DFT results

compound  symmetry  functional  result
CrTeI  Pmmn  r²SCAN+rVV10  zz component of the I electric-field-gradient tensor in its principal axis system -29.3 ×10²¹ V/m²; (Vxx − Vyy)/Vzz at the I site 0.15; absolute value of the nuclear quadrupole coupling constant of iodine 487 MHz; highest I NQR frequency 146 MHz
InK2RbBr4  P2/m  r²SCAN+rVV10  zz component of the Rb electric-field-gradient tensor in its principal axis system -0.58 ×10²¹ V/m²; (Vxx − Vyy)/Vzz at the Rb site 0.79; absolute value of the nuclear quadrupole coupling constant of rubidium 1.86 MHz; highest Rb NQR frequency 1.02 MHz; zz component of the In electric-field-gradient tensor in its principal axis system -0.55 ×10²¹ V/m²; (Vxx − Vyy)/Vzz at the In site 0.01
TaFeNiRu  Pmmm  r²SCAN  zz component of the Ni electric-field-gradient tensor in its principal axis system 2.37 ×10²¹ V/m²; (Vxx − Vyy)/Vzz at the Ni site 0.12; absolute value of the nuclear quadrupole coupling constant of nickel 9.29 MHz; highest Ni NQR frequency 4.65 MHz; zz component of the Ru electric-field-gradient tensor in its principal axis system -5.59 ×10²¹ V/m²; (Vxx − Vyy)/Vzz at the Ru site 0.22
MnHgPbCl6  P-31c  r²SCAN+U+rVV10  zz component of the Cl electric-field-gradient tensor in its principal axis system -9.60 ×10²¹ V/m²; (Vxx − Vyy)/Vzz at the Cl site 0.47; absolute value of the nuclear quadrupole coupling constant of chlorine 19.0 MHz; highest Cl NQR frequency 9.83 MHz
CoFe3V2P6O24  P1  r²SCAN+U  zz component of the Co electric-field-gradient tensor in its principal axis system -17.2 ×10²¹ V/m²; (Vxx − Vyy)/Vzz at the Co site 0.85; absolute value of the nuclear quadrupole coupling constant of cobalt 174 MHz; highest Co NQR frequency 34.5 MHz
Ru2MgBa3O9  P-3m1  r²SCAN  zz component of the Mg electric-field-gradient tensor in its principal axis system -0.015 ×10²¹ V/m²; (Vxx − Vyy)/Vzz at the Mg site 0.00; absolute value of the nuclear quadrupole coupling constant of magnesium 0.071 MHz; highest Mg NQR frequency 0.021 MHz; zz component of the Ru electric-field-gradient tensor in its principal axis system -0.62 ×10²¹ V/m²; (Vxx − Vyy)/Vzz at the Ru site 0.00
Y3AgIn2  P4/mmm  r²SCAN  zz component of the Ag electric-field-gradient tensor in its principal axis system 3.83 ×10²¹ V/m²; (Vxx − Vyy)/Vzz at the Ag site 0.00; zz component of the In electric-field-gradient tensor in its principal axis system -8.72 ×10²¹ V/m²; (Vxx − Vyy)/Vzz at the In site 0.00; absolute value of the nuclear quadrupole coupling constant of indium 163 MHz; highest In NQR frequency 27.1 MHz
In2ScY  P4/mmm  r²SCAN  zz component of the In electric-field-gradient tensor in its principal axis system -13.8 ×10²¹ V/m²; (Vxx − Vyy)/Vzz at the In site 0.19; absolute value of the nuclear quadrupole coupling constant of indium 258 MHz; highest In NQR frequency 42.9 MHz